Calculated properties

Compound & Case & Method & Remark & Result \\
\hline
the aqueous cleavage of the Cd-Se bond of Cd(OH)(H2O)2-SeH (a cluster model of CdSe) by acid hydrolysis with H3O⁺ & 3 further explicit waters, etchant at 1 mol/L, hydrolysis & LC-ωPBE-D3(BJ)/SMD//B3LYP-D4 & this method missed its lab check; a structure keeps a stray imaginary mode; includes the metal's uptake of water; the metal may hold too few waters & Gibbs energy of the transition state relative to the separated reactants (2 Cd-O bonds form and Cd-Se breaks, 25 °C) 2.2 kJ/mol \\
the aqueous oxidation of the Ge-Si bond of GeH2(SiH3)-SiH3 (a cluster model of SiGe) by H2O2 with H3O⁺ & 3 further explicit waters, etchant at 1 mol/L, its parts already together, one-step oxidation & LC-ωPBE-D3(BJ)/SMD//B3LYP-D4 & this method missed its lab check & ΔG‡ (separated-reactant reference), Ge-O and Si-O formation with Ge-Si and O-O rupture and 2 H transfers, 25 °C 145.8 kJ/mol \\
aqueous oxidation of the Ge-H bond in GeH$_{3}$-H by H$_{2}$O$_{2}$ with HCl & 3 extra explicit H2O, preassociated etchant at 1 mol/L, concerted oxidation & ωB97M-V/SMD//B3LYP-D4 & this method missed its lab check; probably too high, as this functional overestimates saddles with a long O-O bond & Gibbs energy of activation Δ‡G at 25 °C referenced to the separated reactants (Ge–O and H–O bond making, Ge–H and O–O bond breaking) 133.0 kJ/mol \\
the aqueous cleavage of the Zn-O bond of Zn(OH)(H2O)2-OIn(OH)2(H2O) (a cluster model of an oxide of In, Ga, Zn or Sn, such as IGZO or ITO) by acid hydrolysis with H3O⁺ & 3 further explicit waters, etchant at 1 mol/L, hydrolysis & r2SCAN-D4/SMD//B3LYP-D4 & this method missed its lab check; includes the metal's uptake of water; the metal may hold too few waters; forms with a further bridge, which can be much lower, were left out & activation free energy ΔG‡ for breaking the Zn-O bond at 25 °C (referenced to infinitely separated reactants) -35.5 kJ/mol \\
aqueous oxidation of the Ge-H bond of GeH3-H by peracetic acid with HF & 3 extra explicit H2O, preassociated etchant at 1 mol/L, concerted oxidation & ωB97M-V/C-PCM//B3LYP-D4 & this method missed its lab check; probably too high, as this functional overestimates saddles with a long O-O bond & ΔG$_{TS}$ relative to separated reactants, Ge-O formation, H-O formation, Ge-H scission, O-O scission and H transfer, 25 °C 147.2 kJ/mol \\
aqueous-phase reaction in which peroxyacetic acid oxidizes the Ge-Ge bond of the germanium model cluster GeH$_{2}$(GeH$_{3}$)-GeH$_{3}$ & etchant conc. 1 M, single-step oxidation, 3 added explicit H₂O & ωB97M-V/SMD//B3LYP-D4 & this method missed its lab check; probably too high, as this functional overestimates saddles with a long O-O bond & ΔG‡ relative to separated reactants for 2 Ge-O bonds forming, Ge-Ge bond breaking, O-O bond breaking and H transfer, 25 °C 146.5 kJ/mol \\
aqueous H$_{2}$O$_{2}$/HF oxidation of the Si-H bond, with Si(SiH$_{3}$)$_{3}$-H as a cluster model of silicon & 3 extra explicit H2O, preassociated etchant at 1 mol/L, concerted oxidation & ωB97M-V/C-PCM//B3LYP-D4 & this method missed its lab check & ΔG‡ vs separated reactants (Si–O and H–O formation, Si–H and O–O cleavage, transfer of 4 H, 25 °C) 152.8 kJ/mol \\
acid hydrolysis of the Zr–N bond by aqueous H$_{3}$O⁺ in the Zr(OH)$_{3}$-NH$_{2}$ cluster model of an oxidized zirconium nitride surface & microsolvated by 3 additional H2O, c(etchant) = 1 mol/L, bond hydrolysis & LC-ωPBE-D3(BJ)/SMD//B3LYP-D4 & this method missed its lab check; includes the metal's uptake of water; the metal may hold too few waters & relative free energy of the transition state with respect to the separated reactants, Zr-N scission and H transfer at 25 °C -67.9 kJ/mol; Gibbs free energy of the product complex relative to the separated reactants at 25 °C -129.2 kJ/mol \\
hydrolytic cleavage in water of the silicon–bromine bond on a halogen-etched silicon surface modeled as a Si(SiH$_{3}$)$_{3}$–Br cluster & no extra explicit waters, [etchant] = 1 mol/L, direct path with no adduct formed & r2SCAN-D4/SMD//B3LYP-D4 & this method missed its lab check; no saddle was found, so a constrained structure stands in for it & Gibbs free energy of the transition state (Si–O formation, Si–Br cleavage) relative to the separated reactants at 25 °C 110.9 kJ/mol \\
aqueous-phase hydrolysis of the Sn-O linkage by H$_{3}$O⁺ in the Sn(OH)-OSnOH cluster representing SnO & microsolvated by 3 additional H2O, c(etchant) = 1 mol/L, bond hydrolysis & LC-ωPBE-D3(BJ)/SMD//B3LYP-D4 & this method missed its lab check; no saddle was found, so a constrained structure stands in for it; includes the metal's uptake of water; the metal may hold too few waters; forms with a further bridge, which can be much lower, were left out & Gibbs energy of the transition state relative to the separated reactants (Sn-O forms and Sn-O breaks, 25 °C) -71.3 kJ/mol \\